rev-vdW-DF2 predicts that trigonal ordered MoSe<sub>1.5</sub>Te<sub>0.5</sub> [P3m1] has a volume of 22 A^3/atom.